Simulation summary

Task: estimate the r²SCAN result for Ta<sub>2</sub>TiCo<sub>9</sub> [P-3m1] (biaxially strained by +1.5% in the (0001) plane).
Answer: strain component in the direction normal to (0001) -0.771 %

Task: estimate the GGA-PBEsol result for CrNi<sub>5</sub> [Cmmm].
Answer: K<sub>0</sub> 233 GPa

Task: estimate the r²SCAN result for hexagonal Pd2Ge [P-62m] (+5.4% shear strain between [0001] and [11-20]).
Answer: average nearest-neighbor distance 2.520 Å, shortest Pd–X distance (X in the first shell) 2.448 Å and maximum distance from Pd to its first-shell neighbors 2.981 Å

Q: What does HSE give for ScRhGa<sub>5</sub> [P4/mmm]?
A: The volume is 16.9 Å³ per atom.

Task: estimate the WC result for RbAlSi [P-6m2].
Answer: E<sub>f</sub> -0.01 eV/atom

Q: What does SevenNet-l3i5 (machine-learned potential) give for SnGe<sub>5</sub> [P3m1] (at 3 GPa)?
A: The min. optical phonon freq. at Γ (imag. as negative) is 43.70 cm-1.

Task: estimate the PBEsol+DMFT result for orthorhombic NiGe [Pnma] (-1% biaxial strain in the (001) plane).
Answer: largest local d moment surviving at long times in the paramagnet 0.036 μ_B, largest equal-time local magnetic moment of any d shell 0.985 μ_B and mass enhancement m*/m 1.153

Task: estimate the MACE-MPA-0+D3(BJ) (machine-learned potential) result for Mg<sub>2</sub>LaTaO<sub>6</sub> [P2<sub>1</sub>/c].
Answer: K<sub>0</sub> 148 GPa

Task: estimate the r²SCAN result for Ca3SrO4 [Cmmm].
Answer: theoretical minimum vertical band gap 3.982 eV

Q: What does OFR2 give for Hf<sub>2</sub>TaN [Cmmm] (using the Hf<sub>2</sub>ZrN cell parameters)?
A: The DOS within ~0.2 eV of E<sub>F</sub> is 0.470 states/eV per atom.

Q: What does GGA-PBEsol give for AcLuO<sub>2</sub>Se [C2/m]?
A: The theoretical band gap is 1.80 eV.

Task: estimate the GGA-PBEsol result for W2SeO5 [I4/mmm].
Answer: DOS within ~0.4 eV of E<sub>F</sub> 0.410 states/eV per atom, Hill-averaged shear modulus G<sub>H</sub> 88.61 GPa, Young's modulus (Voigt–Reuss–Hill average) 231.6 GPa, maximum phonon frequency at Γ (simulation cell) 884.5 cm-1, Poisson's ratio (Hill) 0.307 and polycrystalline longitudinal sound velocity 6.740 km/s

Q: What does r2SCAN+D3(BJ) give for Rb<sub>2</sub>NaTcO<sub>4</sub> [I-4]?
A: The volume is 17.9 Å³ per atom.

Task: estimate the PET-OMat-S (machine-learned potential) result for MgCaS<sub>2</sub> [R-3m].
Answer: volume 20.5 Å³ per atom

Task: estimate the DFT-LDA result for BaPbSO6 [P312] (remark: without LO-TO splitting).
Answer: top zone-centre optical mode 717 cm-1

Q: What does HSE give for SrZnGaGe<sub>2</sub> [I-4m2]?
A: The E<sub>f</sub> is -0.31 eV/atom.